MgAl$_2$O$_4$ spinel, interstitial Ni | DD-RSH-CAM (remark: a lower state may be missing; the carriers may be the host's own; a charge may not be stable; this method missed its lab check) | highest thermodynamically stable charge state 4 e
cubic ordered In$_{0.25}$Al$_{0.75}$As (P-43m), Na atom occupying an In lattice site, ordered alloy | r2SCAN with HSE06 band edges | highest thermodynamically stable charge state 0.00 e | lowest charge state that is stable -2 e
rock-salt PbS, Au atom occupying a Pb lattice site | HSE06 hybrid DFT (remark: this method missed its lab check) | highest thermodynamically stable charge state 0.00 e | lowest charge state that is stable -1 e
rhombohedral LaAlO$_3$, interstitial Au | r2SCAN with HSE06 band edges (remark: a further charge may be stable; a lower state may be missing) | highest thermodynamically stable charge state 3 e
cubic ordered ZnSe$_{0.25}$S$_{0.75}$ (P-43m), W atom occupying a Zn lattice site, ordered alloy | r2SCAN with HSE06 band edges (remark: a further charge may be stable) | highest thermodynamically stable charge state 2 e | lowest charge state that is stable -1 e
ordered Hf$_{0.5}$Zr$_{0.5}$O$_2$ (P2$_1$), Ag atom occupying a Hf lattice site, ordered alloy | r2SCAN with HSE06 band edges | highest thermodynamically stable charge state 1 e | lowest charge state that is stable -3 e
cubic ordered Ga$_{0.75}$Al$_{0.25}$P (P-43m), Ta atom occupying an Al lattice site, ordered alloy | HSE06 hybrid DFT | highest thermodynamically stable charge state 2 e | lowest charge state that is stable 0.00 e